Calculated properties

Crystal; Symmetry; Theory; Total (electronic + ionic) dielectric constant ε_0 for screening of a point charge
CdMg4Se5; P3m1; r²SCAN+rVV10; 7.2
orthorhombic perovskite bismuth indate; Pna21; r²SCAN; 38.7